Simulation summary

Q: What does ωB97X-D3(BJ) give for gaseous Ta(NMe2)⁺ (quartet, cation of: (dimethylamido)tantalum) (remark: a ground state's spin is unsure)?
A: The zero-point energy E_ZP is 2.231 eV.

Task: estimate the r²SCAN molecular dynamics result for the recoil ejection of HfF from the surface of amorphous HfO2 with 6.7 OH per nm², then modified (OH replaced by F: 0.8 per nm²) (COM kick to HfF along the outward normal, 6 Hf-O bonds to slab, group's Hf at depth 1.67 Å from topmost atom, A_cell = 1.19 nm², T = 0 K) (remark: not checked against measurements; may be off, as the trajectory didn't conserve energy well; the fragment may still share charge with the slab where its flight was stopped; it passes close to another atom; a learned potential made the glass; the threshold for a recoil of one of its atoms alone could be quite different).
Answer: threshold recoil energy (at which the Hf leaves as HfF(OH)4) 15.2 eV

Task: estimate the HSE06 on r²SCAN geometries result for an In atom (neighbours O at 2.12, 2.14, 2.16, 2.16, 2.25 and 2.33 Å; nearest metal Ga at 3.08 Å; 4.63 Å from the defect) at an O vacancy (charge +1; the missing O was bonded to 1 In, 1 Ga and 1 Zn; nearest metals Ga at 1.7 Å, In at 2.2 Å, Zn at 3.0 Å, Zn at 3.4 Å and Zn at 3.8 Å) in low-density amorphous InGaZnO4 (5.24 g/cm³) (remark: a learned potential made the glass; this form is never the stable one in HSE06).
Answer: s contribution to the local spin moment in the PAW sphere -0.001 electrons, p component of the local spin magnetization in the PAW sphere -0.001 electrons and d-projected spin population within the atomic PAW sphere 0.000 electrons

Q: What does transition-state theory on r²SCAN+rVV10 give for the etch step (*O)3Si(NH2) + HCl(g) → (*O)2SiCl(NH2) + *OH (HCl breaking the Si-O back bond) on α-cristobalite SiO2(101) surface with 4.9 single silanols/nm² (cell area 1.63 nm²) (remark: this method missed its lab check on barriers)?
A: The log10 of the reaction rate per free site in s⁻¹ from the gas phase at 1 Torr and 25 °C is -18.4, the log10 of the reaction rate per free site in s⁻¹ from the gas phase at 1 Torr and 250 °C is -9.6, the log10 of the reaction rate per free site in s⁻¹ from the gas phase at 1 Torr and 600 °C is -4.9, the log10 k (k in s⁻¹, reaction from the adsorbed state, 25 °C) is -14.9, the log10 k (k in s⁻¹, reaction from the adsorbed state, 250 °C) is -3.7 and the log10 k (k in s⁻¹, reaction from the adsorbed state, 600 °C) is 2.3.

Task: estimate the r²SCAN+rVV10//rev-vdW-DF2 result for solid Al(PMe3)Cl3 (molecular crystal, space group P21/m, 2 formula units per primitive cell) (remark: the same calculation in rev-vdW-DF2 missed its lab check on differences between like compounds).
Answer: electronic energy change on sublimation (no vibrational terms) 107.7 kJ/mol and enthalpy change on sublimation at 298 K 102.9 kJ/mol

Q: What does r²SCAN-D4//ωB97X-D3(BJ) give for the gas-phase ion-pair formation e⁻ + Ga(CH2Ph)Cl2 → GaCl2⁻ + CH2Ph⁺ + e⁻ (remark: not checked against measurements)?
A: The thermochemical threshold at 0 K is 6.81 eV.

Q: What does HSE06-D3(BJ)//r²SCAN+rVV10 with a ωB97M-V cluster correction give for the etch step (*Si)2(*SiCl)SiCl + H2O(g) + H2O(g) → (*Si)2(*SiCl)Si(OH) + HCl(g) + H2O(g) (H2O replacing Cl, with a second H2O as the proton's relay) on chlorine-passivated Si(100)-2×1 surface with one chlorine atom on each dimer atom (cell area 1.18 nm²) (remark: not checked against measurements)?
A: The energy change on co-adsorbing the two unreacted molecules (negative means bound) is -0.40 eV, the energy of reaction for infinitely separated reactants and products is 0.16 eV, the energy of the adsorbed products relative to the separated reactants is -0.51 eV and the ΔE for desorbing both volatile reaction products is 0.66 eV.

Task: estimate the r²SCAN+rVV10 result for BH3 adsorbed on the clean C54 TiSi2(001) surface (0.64 intact molecules per nm²) (remark: the thin slab distorts; the surface is metastable, as it has a lower form; a bond of the surface opens).
Answer: minimum B-Ti distance between adsorbate B and surface Ti 2.75 Å, minimum H-Ti distance between adsorbate H and surface Ti 2.08 Å, minimum B-Si distance between adsorbate B and surface Si 2.01 Å and largest change in B–H bond distance upon adsorption 0.070 Å

Task: estimate the rev-vdW-DF2//r²SCAN+rVV10 result for the reaction N-H* + MoCp2H2 → N-MoH(C5H5)2* + H2 (MoCp2H2 = bis(cyclopentadienyl)dihydridomolybdenum) at a full inhibitor layer of acetylacetone (enol) (bound by Hacac + NH2* → C5H7O2* + NH3; 3.4 per nm²) on a-Si3N4 with 4.3 NH2/nm² and 4.3 NH/nm² (surface cell area 1.16 nm²) (remark: not checked against measurements; from a constrained structure, not a true saddle; its edge-sharing tetrahedra may be unusually reactive; its electronic state is in doubt; one patch of a glass that a learned potential made; the slab has a lower form).
Answer: transition-state energy relative to the separated reactants 6.01 eV, reaction barrier from the adsorbed state 6.61 eV and shift of the transition-state energy by the inhibitor, inhibited less uninhibited surface, each at its best site 4.18 eV

Q: What does HSE06 on r²SCAN geometries (VASP) give for Zr_Ga at the (111) CTB in cubic gallium arsenide (space group F-43m, No. 216) (rotational twin, defect charge q = +1) (remark: not checked against measurements; uncertain by about 0.005 eV from the potential step across the fault)?
A: The dopant segregation energy at the site closest to the fault plane, taken from the side of the polar fault with the lower dopant energy, negative values meaning segregation is favored is -0.083 eV.

Task: estimate the RPBE-D3//r²SCAN+rVV10 result for SiF3/hydroxylated α-Al2O3(0001), bridging OH density 15.3 nm⁻² (0.73 intact molecules per nm²) (remark: not checked against measurements).
Answer: binding energy to the surface (negative if bound) -0.76 eV

Q: What does RPBE//rev-vdW-DF2 give for the surface reaction CH2C(CH)CH2(ads) + O(ads) → CH2C(C)CH2(ads) + OH(ads) on Ru(10-15)?
A: The activation barrier with respect to the separately adsorbed reactants is 1.68 eV.

Task: estimate the RPBE//rev-vdW-DF2 result for the H-transfer step from adsorbed CH2CHCH2 to the Ir(111) surface, CH2CHCH2* → CH2CCH2* + H*.
Answer: forward activation barrier from the adsorbed reactant 0.49 eV

Q: What does r²SCAN+rVV10//rev-vdW-DF2 give for the reaction CH3CO* → CH3C* + O* on Ru/Si-terminated CsCl-type RuSi(110) (remark: not checked against measurements)?
A: The reaction energy E_rxn, non-interacting separate adsorbates is -0.33 eV.

Task: estimate the GGA-PBEsol result for polar orthorhombic (Pca21) HfO2 with Ca on 3.12% of the cation sites and compensating vacancies on 1.56% of the O sites (stress-free, one quasi-random Hf31CaO63 cell).
Answer: mean static relative permittivity at constant strain 22.2, static dielectric constant for E ∥ a (long axis), clamped cell 19.9, strain-clamped static dielectric constant ε_bb 23.9 and low-frequency dielectric constant along [001], the polar axis, at constant strain 22.7

Q: What does scalar-relativistic PBE0 give for an isolated P⁰–Ti⁰ atom pair (ΔE = E_pair − ΣE_atom, lowest electronic state identified) (remark: not checked against measurements)?
A: The interatomic potential energy U(r) at r = 0.45 Å is 981.1 eV, the interatomic potential energy U(r) at r = 0.5 Å is 733.6 eV, the interatomic potential energy U(r) at r = 0.6 Å is 440.9 eV, the interatomic potential energy U(r) at r = 0.7 Å is 284.0 eV, the interatomic potential energy U(r) at r = 0.8 Å is 183.6 eV and the interatomic potential energy U(r) at r = 0.9 Å is 113.5 eV.

Q: What does r²SCAN+rVV10 give for the clean TiN(100) surface after uptake of 8.4 O atoms/nm² (0.71 nm² supercell) (remark: a rebuilt layer, which a real surface needn't reach; the slab may be too thin)?
A: The avg. Bader partial charge prior to modification, surface Ti binding 2 added O is 1.84 e, the final-state mean Bader charge of surface titanium bonded to 2 added O is 2.17 e, the average backbond length to N before the modification for surface Ti bound to 2 of the added O (intact backbonds only) is 2.118 Å and the avg. Ti-N back bond length, modified surface, intact bonds, surface Ti with 2 added O is 1.936 Å.

Task: estimate the r²SCAN on HSE06 geometries result for B on C's site next to B on C's site in 4H-SiC (space group P63mc) (4H polytype, charge +1, spin 1/2, on the quasi-cubic site of C and the quasi-cubic site of C, about C1 symmetry, nucleus: B with 4 Si at 1.94 to 2.12 Å, part of the defect, 2.68 Å from the atom with the most spin) (remark: probably depends on the cell's size).
Answer: e²qQ/h for ¹¹B 2.72 MHz and net spin within the atom's Voronoi cell 0.082 electrons

Task: estimate the RPBE ΔSCF on r²SCAN+rVV10 geometries result for a surface Ru atom (bonded to H, 6 Al and 4 Ru, and to C of the adsorbate; 0.1 Å above the adsorbate-free surface's top heavy atom; one of 3 alike) beside reacted (benzene)(1,3-cyclohexadiene)ruthenium (split into C12H13Ru (on Al and Ru) and H (on Ru)) on clean RuAl(110) surface (1.00 nm⁻² coverage) (remark: its lab check passed, but had no case like this; other products may be lower).
Answer: Ru 3d5/2 binding energy shift relative to the substrate peak 0.37 eV

Q: What does HSE give for a Si vacancy near the interface of SiO2 on the (0001) and (000-1) faces of 4H-SiC (0.7 Å into the 4H-SiC from interface 1, the Si face, (0001), of 4H-SiC against SiO2, at a site bonded to 3 C + 1 O) (remark: one site in one model; its rebonding leaves an atom further out short of a bond; a broken-symmetry spin state; this method missed its lab check)?
A: The A_iso(C-13) at the site of maximum spin density, q = -1 is 107.5 MHz.

Task: estimate the transition-state theory on r²SCAN+rVV10 result for the reaction MoO2Cl2 → MoO2Cl* + Cl* at a full inhibitor layer of 1-hexyne (bound by BuCCH → C6H9* + ½ H2; 5.9 per nm²), less one molecule per cell, on bare (110) face of molybdenum (1.54 nm² supercell, gas pressure 10 Pa) (remark: not checked against measurements; from a constrained structure, not a true saddle; the rate leaves out the wait in a deeper state, so may be far too fast; the top may be a constrained point on the way into the layer; with estimated vibrations).
Answer: log10(r_net / s⁻¹) per site at 250 °C, competing reactions neglected -1.0, log10(r_net / s⁻¹) per site at 400 °C, competing reactions neglected -0.9 and log10(r_net / s⁻¹) per site at 550 °C, competing reactions neglected -0.8

Q: What does RPBE on rescaled r²SCAN geometries give for a substrate-free layer, 1.11 nm thick, parallel to the (100) plane of orthorhombic iridium monosilicide (space group Pnma, No. 62) (atomic layers: 12, termination: Si on Ir (both faces), unrelaxed first interlayer spacing: 1.00 Å, temperature: 300 K, current direction: [001]) (remark: not checked against measurements)?
A: The ballistic conductance per unit width G/W is 7.29 G₀/nm, the specific ballistic conductance G_b/A is 0.504 ×10¹⁵ S/m², the ballistic conductance per unit area relative to bulk is 1.55 and the conductivity ratio σ/σ_bulk assuming equal, constant relaxation times is 1.56.